Computed values

| Compound | Space group | Method | Remark | e14 component of the piezoelectric stress tensor [C/m2] | e16 component of the piezoelectric stress tensor [C/m2] | e21 component of the piezoelectric stress tensor [C/m2] | e22 component of the piezoelectric stress tensor [C/m2] | e23 component of the piezoelectric stress tensor [C/m2] | e25 component of the piezoelectric stress tensor [C/m2] |
|---|---|---|---|---|---|---|---|---|---|
| KO₁₂P₄Pr | P2₁ | r²SCAN | signs depend on the cell's orientation | -0.11 | 0.04 | -0.13 | -0.33 | 0.03 | -0.12 |